FeGeAl (I4mm, tetragonal)
functional: r²SCAN
lowest optical phonon at the zone centre (negative if imaginary): 199.6 cm⁻¹

Hf₄Fe₃Rh (Pmmm, orthorhombic)
functional: PBEsol+SOC
density of states within about 0.2 eV of the Fermi level: 0.657 states/eV per atom
largest spin moment on one atom: 0.481 μB
largest orbital moment on one atom, in size: 0.010 μB

Co₃Ni (P-6m2, hexagonal), -0.5% biaxial strain in the (0001) plane
functional: r2SCAN-L
density of states within about 0.2 eV of the Fermi level: 0.882 states/eV per atom
mean Fermi velocity: 3.239 10⁵ m/s
spin polarisation near the Fermi level: -68.62 %
largest spin moment on one atom: 1.727 μB
energy relative to the unstrained cell: 1.135 meV/atom
mean in-plane stress, positive in tension: -2.375 GPa

delta-WN (P-6m2, hexagonal), +2.25% shear strain between [0001] and [1-100]
functional: HSE03
density of states within about 0.2 eV of the Fermi level: 0.452 states/eV per atom
mean Fermi velocity: 7.870 10⁵ m/s
energy relative to the unstrained cell: 2.121 meV/atom
shear stress: 3.119 GPa